Compound	Symmetry	Method	Result	experiment
C20H26N10O14	P-1, triclinic	r2SCAN+rVV10 shifted to the HSE06 gap	long-wavelength refractive index 1.87; clamped-ion dielectric permittivity ε(∞) 3.48; n at 589 nm 1.99; birefringence Δn at long wavelengths 0.501; double refraction for 589 nm light 0.659; Abbe value 7.0	-
Cu2FeInSe4	I-42m, tetragonal	r2SCAN shifted to the HSE06 gap	long-wavelength refractive index 3.36; clamped-ion dielectric permittivity ε(∞) 11.3; n at 589 nm 4.60; birefringence Δn at long wavelengths 0.209; double refraction for 589 nm light 0.674; direct absorption onset at α = 1 μm⁻¹ 1.22 eV	-
Na3PdH5	P4/mbm, tetragonal	r2SCAN shifted to the HSE06 gap	long-wavelength refractive index 1.92; clamped-ion dielectric permittivity ε(∞) 3.67; n at 589 nm 2.00; birefringence Δn at long wavelengths 0.033; double refraction for 589 nm light 0.030; Abbe value 14	-
Na3Cr(BO3)(PO4)	P21/m, monoclinic	r2SCAN+U shifted to the HSE06 gap	long-wavelength refractive index 1.63; clamped-ion dielectric permittivity ε(∞) 2.67; n at 589 nm 1.65; birefringence Δn at long wavelengths 0.089; double refraction for 589 nm light 0.096; Abbe value 50	-
K3B6O10Cl	R3m, rhombohedral	r2SCAN shifted to the HSE06 gap	long-wavelength refractive index 1.56; clamped-ion dielectric permittivity ε(∞) 2.44; n at 589 nm 1.57; birefringence Δn at long wavelengths 0.039; double refraction for 589 nm light 0.041; Abbe value 72	size of the birefringence = 0.0464 (single crystal, at 1064 nm, minimum deviation)
Li2GdScF8	I-4, tetragonal	r2SCAN shifted to the HSE06 gap	long-wavelength refractive index 1.51; clamped-ion dielectric permittivity ε(∞) 2.27; n at 589 nm 1.51; birefringence Δn at long wavelengths 0.011; double refraction for 589 nm light 0.011; Abbe value 95	-
C12H12Br4O2	C2/c, monoclinic	r2SCAN+rVV10 shifted to the HSE06 gap	long-wavelength refractive index 1.78; clamped-ion dielectric permittivity ε(∞) 3.19; n at 589 nm 1.82; birefringence Δn at long wavelengths 0.135; double refraction for 589 nm light 0.154; Abbe value 29	-
NaSr3Sb2H	Immm, orthorhombic	r2SCAN+rVV10 shifted to the HSE06 gap	long-wavelength refractive index 2.72; clamped-ion dielectric permittivity ε(∞) 7.42; n at 589 nm 3.25; birefringence Δn at long wavelengths 0.106; double refraction for 589 nm light 0.137; direct absorption onset at α = 1 μm⁻¹ 1.59 eV	-